Computed values

We ran r²SCAN+rVV10 on the reaction Si-H + H2O → Si-OH + H2 of one molecule with one Si-H bond in Si₅₂N₅₆H₁₆ model of Si-rich a-SiN:H with 13% hydrogen content (at one 1.49 Å bond picked for a low transition state and for a low product, with the attacked Si bonded to 2 H and 2 N, and the leaving H to 1 Si, with the molecule beside it, before it reacts) (remark: the glass is a bond-switching model) and found that its net charge on the attacked Si by Bader partitioning is 2.90 e, its Bader effective charge of the departing H atom is -0.66 e, its Bader effective charge of the O atom originating from the molecule is -1.28 e and its QTAIM charge of the transferred H atom is 0.60 e.

When an ordered monolayer of the amine C6H7N (R-NH2 → RNH2*, R = phenyl) on pristine Mo(110) (3.58 molecules per nm², 1 per cell) is calculated with r²SCAN+rVV10 on rev-vdW-DF2 geometries (remark: not checked against measurements), the average reaction energy per adsorbate (uncoated surface and gas as reference, negative = favourable) is -1.65 eV and the work function Φ of the uncoated substrate is 4.76 eV.

When interstitial C in tetragonal BaTiO3 (space group P4mm) (with the pure elements as reservoirs) is calculated with rev-vdW-DF2 with HSE06 band edges (remark: the perfect host is probably unstable at 0 K; a lower state may be missing; not checked against measurements), the defect formation enthalpy with the Fermi energy at midgap is 1.29 eV and the lowest-formation-energy charge state at midgap is 4 e.

We ran PW6B95-D3(BJ)//ωB97X-D3(BJ) on the metathesis reaction MoO₂F₂ + Si₂H₆ → MoH(O)₂F + SiH₃SiH₂F in the gas phase (remark: not checked against measurements) and found that its molar reaction enthalpy Δ_rH at T = 298 K is 9.3 kJ/mol.

We ran rev-vdW-DF2 on the elementary step CH₃C(CH)CC(CH)CH₃* + O* → CH₃C(C)CC(CH)CH₃* + OH* on Ru(10-11) (remark: not checked against measurements) and found that its ΔE_rxn (species adsorbed separately) is 0.29 eV.

We ran B2GP-PLYP-D3(BJ)//ωB97X-D3(BJ) on the electron-impact fragmentation of AsH₂(OH) gas into the positive ion AsH₂⁺ and the negative ion OH⁻ (remark: not checked against measurements) and found that its 0 K thermochemical threshold energy is 10.84 eV.

We ran r²SCAN on InAs (space group F-43m) doped with 2.8×10²⁰ cm⁻³ Mg occupying 1.56% of the In sublattice (periodic array of neutral dopants, at the undoped r2SCAN+rVV10 lattice, no spin-orbit coupling) (remark: not checked against measurements) and found that its ratio of doped to pristine band group velocity at the Fermi level, with supercell folding corrected for is 0.98, its spectral weight of the unfolded band at the Fermi surface is 99 %, its contribution of magnesium orbitals to the band on the Fermi surface (FS) is 0.2 % and its band weight on replaced host atom (undoped, at FS) is 0.4 %.

We ran RPBE-D3//r²SCAN+rVV10 on WOCl₄ on the bare p(2×2)-reconstructed Si(100) surface with buckled dimers (coverage 0.85 per nm², reacted: split into WOCl2 (on Si) and 2 × Cl (on Si), 2 W-Cl bonds opened) (remark: the same calculation in r2SCAN+rVV10 missed its lab check; other products may be lower) and found that its reactive chemisorption energy, gas-phase reference (negative = exothermic) is -3.76 eV.

When methylsilane adsorbed on Si0.5Ge0.5(100)-(2×1), with one H on each dimer atom (1.22 nm² cell) is calculated with ωB97M-V//r²SCAN+rVV10 (remark: not checked against measurements; one random arrangement of the alloy), the adsorption energy for molecular (undissociated) adsorption, negative if favorable is -0.34 eV.

We ran HISS on a Si dangling bond (backed by three O) with added H near the interface of nitrided SiO2 on Si(001) (5.9 Å into the amorphous SiO2 from interface 1) (remark: one site in one model; a lower structure may be missing; the same calculation in HSE06 missed its lab check) and found that its energy of the passivation reaction with respect to free H₂ molecules, for a Fermi level at the center of the Si bandgap (negative values exothermic) is -1.93 eV.

When an Au_Si center in alpha-N₄Si₃ (on the 6c site with 4 N neighbours at a mean 1.74 Å) is calculated with DD-RSH-CAM (remark: the carriers may be the host's own; a charge may not be stable; a further charge may be stable), the max. stable charge state q is 3 e.

We ran rev-vdW-DF2//r²SCAN+rVV10 on the reaction N (adatom) + Ge (top layer) → N (top layer) + Ge (adatom) (incorporation of an adatom) on clean Si(001)-2×1, with its top layer of Ge (2.36 nm² cell) (remark: not checked against measurements) and found that its incorporation energy (negative if favourable) is -1.02 eV.

When the polar Pca2₁ phase of HfO₂ with 3.12 cat.% Mg and compensating vacancies on 1.56% of O sites (clamped to the polar phase's (001) plane at +1% biaxial strain, in its own lowest orientation, one quasi-random Hf31MgO63 cell) is calculated with r²SCAN+rVV10 (remark: not checked against measurements), the energy difference from the polar Pca2_1 film, E − E_film(Pca2_1) is -5.9 meV per formula unit.

We ran optB86b-vdW on r²SCAN geometries on Ta migration by the vacancy mechanism in NiAl (space group Pm-3m) (on Al's site, paired with a vacancy of Al) (remark: not checked against measurements; an upper bound; activation energies built on it missed their lab check) and found that its migration barrier in all three dimensions is 1.99 eV and its peak energy of the highest impurity–vacancy exchange step, measured from the most strongly bound impurity–vacancy pair is 1.99 eV.

We ran optB88-vdW//rev-vdW-DF2 on the reaction SiHBr2* → SiHBr* + Br* on Si-terminated ZrSi2(021) (axes c < a < b) (remark: the same calculation in rev-vdW-DF2 missed its lab check) and found that its E_TS − E_IS, with the adsorbed reactant as initial state is 0.57 eV.

When bismuth interstitial in amorphous Si₃N₄ (charge -1, Fermi level at mid-gap, mean over cells' lowest sites) is calculated with r²SCAN+rVV10 on r²SCAN geometries (remark: not checked against measurements; a learned potential made the glass; the guest binds to a flaw of the glass in some cells), the E_sol (ref. bulk Bi) is 3.82 eV and the E_sol (ref. free Bi atom) is 1.28 eV.

When an O atom (bonded to 1 In, 2 Ga and 1 Zn; 2.94 Å from the defect) at interstitial H (charge -1; as H on metal; nearest metals Ga at 1.6 Å, Ga at 2.4 Å, Ga at 2.7 Å, Ga at 2.8 Å and Zn at 3.4 Å) in In-Ga-Zn oxide (amorphous, 1:2:1 metal atomic ratio) is calculated with r²SCAN (remark: not checked against measurements; a learned potential made the glass; usually not the lowest form at this charge; without the cell's charged background, about 0.2 eV higher per unit of positive charge; with the core hole its sign may differ), the O 1s binding energy shift without final-state effects, relative to the O average in the defect-free film is 0.38 eV and the initial-state O 1s core-level binding energy shift relative to the same atom in the defect-free structure is -0.12 eV.

We ran PBEsol on rescaled r²SCAN geometries on an isolated [100] wire in vacuum, 1.03 nm in diameter, of Al (space group Fm-3m, No. 225) (21 atoms per repeat, 300 K, current along the wire) (remark: not checked against measurements) and found that its ballistic conductance G_b is 15.8 G₀, its ballistic electrical conductance divided by cross-section area is 1.45 ×10¹⁵ S/m², its ratio of ballistic conductance per cross-sectional area to that of the bulk is 0.936 and its σ/σ_bulk in the constant relaxation time approximation with τ = τ_bulk is 0.711.

When a V_N center in w-AlN (net spin 0 μB at charge -1 and 1 μB at charge -2) is calculated with r²SCAN (remark: the spin is unsure), the offset ΔQ of the potential energy curve minima for charge states -1 and -2 is 2.87 amu^½ Å and the max. atomic displacement, -1/-2 is 0.24 Å.

When a single Cu adatom on Au(111) under 3% of biaxial compression is calculated with RPBE (remark: the same calculation in r2SCAN+rVV10 missed its lab check on metal adatoms), the E_b of the adatom relative to the free atom (negative = bound) is -2.170 eV.

We ran r²SCAN+rVV10 on SnF₄ adsorbed on α-cristobalite SiO₂(101) with 4.9 × 10¹⁴ single silanols per cm² (coverage 0.61 per nm², intact) and found that its deformation energy of the surface is 0.46 eV, its adsorbate preparation energy is 0.82 eV, its interaction energy between the deformed adsorbate and the deformed surface is -3.00 eV, its E_c^nl contribution to E_ads is -0.24 eV, its ΔZPE_ads is 0.04 eV and its harmonic wavenumber of the highest-frequency adsorbate mode is 675 1/cm.

We ran GGA-PBEsol on Al-doped rutile TiO₂ with 1 Al replacing Ti and 1 interstitial H per 8 formula units (lowest arrangement found, (001) film at 0% biaxial strain, space group P1, the ideal rutile cell's axes a ≤ b) (remark: not checked against measurements) and found that its a is 4.526 Å, its unit-cell edge length b is 4.648 Å, its c-axis length is 2.935 Å, its volume per formula unit is 30.87 Å³ and its largest departure of a unit-cell angle from 90° is 0.8 °.

When the SiClF* → SiF* + Cl* step on ruthenium/silicon-terminated CsCl-type RuSi(110) is calculated with rev-vdW-DF2, the d_TS(Si-Cl), breaking bond is 2.62 Å, the abs(ν_imag) at the TS, rigid slab is 66 1/cm, the q_Bader(ads) at the TS is -0.03 e and the zero-point vibrational energy correction to the forward reaction barrier is -0.02 eV.

When a Zn atom (neighbours O at 1.93, 1.94, 2.05 and 2.05 Å; H at 1.87 Å; nearest metal Zn at 2.85 Å; 1.87 Å from the defect) at interstitial H (charge 0; as H on metal; nearest metals Zn at 1.7 Å, Zn at 1.9 Å, Zn at 2.5 Å, Zn at 3.1 Å and Zn at 3.1 Å) in a-In-Zn-O (cation ratio In:Zn = 1:1) is calculated with LAK on r²SCAN geometries (remark: a learned potential made the glass; the structure isn't a minimum in HSE06; this form is never the stable one in HSE06), the integrated s spin density within the atom's PAW sphere is -0.009 electrons, the n_p↑ − n_p↓ within the atomic PAW sphere is -0.002 electrons and the d component of the site-projected spin magnetisation (PAW sphere) is 0.055 electrons.